DFT results

According to ωB97M-V//ωB97X-D3(BJ), the gas-phase reaction (MgBr₂)2 → 2 MgBr₂ (remark: not checked against measurements) has a D_0 of 1.61 eV. According to PBE0-D3(BJ)//ωB97X-D3(BJ), the gas-phase dissociation MoCpH(CO) → MoH(CO) + Cp (remark: not checked against measurements) has a D_0 of 3.90 eV. According to ωB97M-V//ωB97X-D3(BJ), the gas-phase dissociation SiH2(NMe2) → SiH2 + NMe2 (remark: not checked against measurements) has a D_0 of 2.86 eV. At the B2GP-PLYP-D3(BJ)//ωB97X-D3(BJ) level, the gas-phase dissociation Cr(acac)2 → Cr(acac) + acac (acac: acetylacetonato) (remark: not checked against measurements) shows a D_0 of 5.52 eV.